Simulation summary

silver copper antimonide AgCuSb2 (space group P-3m1, no. 164) by r²SCAN → N(E) within ~0.2 eV of EF 0.422 states/eV per atom, average vF 7.441 10⁵ m/s, direction-averaged Drude plasma frequency 6.553 eV, in-plane Drude plasma frequency 6.818 eV, ħω_p,c 5.988 eV, direction-averaged ρλ 10.97 10⁻¹⁶ Ω m²
ZrHg3 intermetallic (space group Pm-3m, no. 221) by optB88-vdW → N(E) within ~0.2 eV of EF 0.839 states/eV per atom, average vF 3.940 10⁵ m/s